Calculated properties

Within transition-state theory on optB88-vdW//r2SCAN+rVV10, the reaction O-H* + RuCpEt(CO)2 → O-Ru(C5H5)(CO)2* + C2H6 (RuCpEt(CO)2 = dicarbonyl(cyclopentadienyl)(ethyl)ruthenium) on methylated a-SiO<sub>2</sub> slab modeling SiOCH, bearing 2.8 Si-CH<sub>3</sub> groups and 1.4 OH groups per nm² (1.45 nm² cell, gas at 10 Pa) (remark: r2SCAN+rVV10 missed its lab check on sticking probabilities; a lower path may exist; one patch of a glass that a learned potential made; the slab may have a lower form; with estimated vibrations) is found to have a log10 of the net rate per site in s⁻¹, ignoring competing reactions (150 °C) of -8.2, a log10 of the net rate per site in s⁻¹, ignoring competing reactions (250 °C) of -6.9, a log10 of the net rate per site in s⁻¹, ignoring competing reactions (350 °C) of -6.0 and a log10 of the net rate per site in s⁻¹, ignoring competing reactions (450 °C) of -5.3.